When tetragonal Ru₂Pt₃Ag (space group P4/mmm, tetragonal) (in the Ru₂Ni₃Ag lattice) is calculated with DFT (LDA), the average DOS within approximately ±0.2 eV of the Fermi level is 0.965 states/eV per atom.
We ran PBEsol on HSE06 bands + spin-orbit coupling on cubic LiTaIrIn (space group F-43m, cubic) and found that its μn (directional avg., T = 300 K) is 174.7 cm²/(V s) and its directionally averaged hole mobility at 300 K is 149.8 cm²/(V s).